ordered Ba$_{1.5}$Sr$_{0.5}$LaTe$_{3}$ (space group No. 12) was studied in r²SCAN+rVV10, where its ħω_p equals 2.98 eV, its v$_{F}$,rms equals 5.85 ×10⁵ m/s, its ρ$_{0λ}$ product equals 33.2 ×10⁻¹⁶ Ω m², its ω$_{p}$,min equals 2.80 eV, its maximum plasma frequency equals 3.06 eV and its figure of merit ρλ along the optimal transport axis equals 31.3 ×10⁻¹⁶ Ω m².